GGA-PBEsol gives Ta$_{2}$NbGe$_{3}$Si$_{3}$(001) surface (C2) (slab thickness = 20.0 Å) an average distance from each atom to its closest neighbor of 2.576 angstrom, a geometric slab thickness excluding atomic radii of 18.64 angstrom and a closest atom–atom distance of 2.509 angstrom.
GGA-PBEsol predicts that LaRu$_{2}$P$_{2}$(101) surface (I4/mmm) (slab thickness = 3.8 Å) has an average distance from each atom to its closest neighbor of 2.418 angstrom, a geometric slab thickness excluding atomic radii of 2.408 angstrom and a closest atom–atom distance of 2.267 angstrom.
rev-vdW-DF2 predicts that a 2D sheet of ZnCl$_{2}$ (R-3m) (4-layer-thick film) has an average distance from each atom to its closest neighbor of 2.473 angstrom, a thickness d from the bottommost to the topmost atom of 20.23 angstrom and an average layer spacing d$_{avg}$ of 5.826 angstrom.
GGA-PBEsol gives a (110)-oriented slab of ScNbGa$_{2}$ (about 8 Å thick, with titanium in place of the outermost niobium) an average distance from each atom to its closest neighbor of 2.794 angstrom, a thickness d from the bottommost to the topmost atom of 6.543 angstrom and a distance from a substituted site to the nearest host atom in the film of 2.702 angstrom.
GGA-PBEsol predicts that ZrTiO$_{4}$(001) surface (I4$_{1}$/a) (slab thickness = 10.4 Å) has an average distance from each atom to its closest neighbor of 1.885 angstrom, a geometric slab thickness excluding atomic radii of 9.644 angstrom and a closest atom–atom distance of 1.844 angstrom.
GGA-PBEsol gives a (110) film of PbSnTe2 (about 10 Å thick ({100} on the underlying cubic axes), with Ge for the outermost Sn) an average distance from each atom to its closest neighbor of 3.034 angstrom, a thickness d from the bottommost to the topmost atom of 6.298 angstrom and a distance from a substituted site to the nearest host atom in the film of 2.820 angstrom.
GGA-PBE predicts that Ta$_{2}$O$_{5}$(100) surface (Cmmm) (slab thickness = 3.9 Å) has an average distance from each atom to its closest neighbor of 1.889 angstrom, a geometric slab thickness excluding atomic radii of 2.246 angstrom and a closest atom–atom distance of 1.821 angstrom.
r2SCAN meta-GGA gives PtAgCu$_{2}$(110) surface (Pmm2) (slab thickness = 6.6 Å) an average distance from each atom to its closest neighbor of 2.590 angstrom, a geometric slab thickness excluding atomic radii of 4.751 angstrom and a closest atom–atom distance of 2.560 angstrom.
GGA-PBE gives a (001)-oriented slab of Ni$_{3}$In$_{2}$Sb$_{2}$ (approximately 10 Å thick, indexed in the ordered unit cell, with Pd on the outermost Ni sites) an average distance from each atom to its closest neighbor of 2.635 angstrom, a thickness d from the bottommost to the topmost atom of 8.523 angstrom and a distance from a substituted site to the nearest host atom in the film of 2.683 angstrom.
GGA-PBEsol predicts that Ti$_{3}$Ag(111) surface (Pm-3m) (slab thickness = 4.7 Å) has an average distance from each atom to its closest neighbor of 2.729 angstrom, a geometric slab thickness excluding atomic radii of 2.357 angstrom and a closest atom–atom distance of 2.700 angstrom.
GGA-PBEsol predicts that ZrNiAl(10-10) surface (P-62m) (slab thickness = 11.8 Å) has an average distance from each atom to its closest neighbor of 2.527 angstrom, a geometric slab thickness excluding atomic radii of 10.43 angstrom and a closest atom–atom distance of 2.423 angstrom.
r2SCAN+D3(BJ) gives a 2D sheet of As$_{2}$Se$_{3}$ (C2/m) (1 monolayer) an average distance from each atom to its closest neighbor of 2.470 angstrom, a thickness d from the bottommost to the topmost atom of 5.939 angstrom, an a-axis length of 3.720 angstrom and a unit-cell parameter b of 9.533 angstrom.